F_i near the SiO$_{2}$/Si(001) interface in model 2 (1.3 Å into the Si from interface 1, bonded to 2 Si at charge +1, bonded to 1 Si at charge -1) was studied in HSE06 (remark: one site in one model; a metastable level; includes a wider rearrangement of the stack; its rebonding leaves an atom further out short of a bond; the defect moves or rebonds away from this site; its depth differs with its charge; this method missed its lab check), where its E$_{t}$ − E$_{v}$ (0/-1), Si equals 0.44 eV, its distance of the (0/-1) trap level below E$_{C}$ of Si equals 0.69 eV, its E(0/-1) − E$_{V}$, with E$_{V}$ of amorphous SiO$_{2}$ equals 4.20 eV and its E$_{C}$ − E$_{t}$ (0/-1, a-SiO$_{2}$) equals 3.27 eV.